Simulation summary

With LC-ωPBE-D3(BJ)/SMD//B3LYP-D4, we obtain for aqueous-phase scission of the germanium–oxygen bond in GeCl₃-OGeH₃ (a molecular model for GeO₂) by the HF₂⁻ ion (1 M etchant, 3 more waters treated explicitly, associative channel, distinct from the lowest-lying path found) (remark: this method missed its lab check; rough, as a constrained structure stands in for a saddle) a Gibbs energy barrier at 25 °C (largest rise from the reactants or any minimum reached first) of 40.5 kJ/mol.
With LC-ωPBE-D3(BJ)/SMD//B3LYP-D4 with no outer waters, we obtain for the aqueous conversion of [SiF3(OH)(H2O)] (trigonal bipyramidal, singlet) to [SiF3(OH)(H2O)2] (octahedral, singlet) (mass-balanced with liquid-phase water) (remark: not checked against measurements) a standard Gibbs energy change at 25 °C of 22.8 kJ/mol.
Calculations on an As atom occupying an O lattice site in wurtzite zinc oxide [P6₃mc] (charge +1, spin 1, about C1 symmetry, nucleus: O with 4 Zn at 1.94 to 1.99 Å, 3.3 Å from the atom with the most spin) with HSE yield a net p spin on the atom (in its PAW sphere) of 0.052 electrons.
Calculations on a polar Pca2_1 Hf₀.₅Zr₀.₅O₂(001) slab between the (110) faces of two tungsten electrodes shorted together (8 cation monolayers of ordered alloy strained -1% biaxially, misfit taken up by straining the bcc W, atomically abrupt interfaces, no domain walls, polarization referred to the cubic fluorite structure) with PBEsol on r²SCAN+rVV10 geometries (remark: not checked against measurements) yield an out-of-plane electric field in the film (negative if it opposes the polarization) of 1.1 MV/cm.